Computed values

formula  functional  result
compound OsAl (B2) with aluminum richness equal to 0.6  VASP (PBEsol)  area fraction of the dominant facets 75.8 %; ⟨Φ⟩ 3.17 eV; average surface stress σs -1.53 N/m
compound RhAl (B2) with aluminum richness equal to 0.35  Ours   (PBE, five facets)  area fraction of the dominant facets 93.9 %; ⟨Φ⟩ 4.80 eV; work function spread 154 meV
Ti3Sn (L12) at Sn richness 1  Ours   (PBE, five facets)  area fraction of the dominant facets 63.7 %; ⟨Φ⟩ 4.18 eV; average surface stress σs 0.750 N/m
compound TiRu (B2) with ruthenium richness equal to 0  Ours   (PBE, five facets)  area fraction of the dominant facets 68.3 %; ⟨Φ⟩ 3.42 eV; average surface stress σs 2.21 N/m
compound ZrC (B1) with carbon richness equal to 0.26  PBE surface energies in the Wulff construction  area fraction of the dominant facets 70.5 %
compound AuAl2 (C1) with aluminum richness equal to 1  VASP (PBEsol)  area fraction of the dominant facets 48.4 %
Au3Pd (L12) at Pd richness 0.27  PBE surface energies in the Wulff construction  area fraction of the dominant facets 83.5 %